DFT results

Ni2Zn2Ga (space group C2/m) was studied in r2SCAN (remark: metallic, and in good metals electrons carry most of the heat), where its ratio of bulk to shear moduli (K/G) equals 3.03, its longitudinal speed of sound equals 5.01 km/s, its S-wave velocity VS equals 2.40 km/s, its average sound speed v_avg equals 2.70 km/s, its θ_Debye equals 348 K and its minimum lattice thermal conductivity κ_min equals 1.0 W m⁻¹ K⁻¹.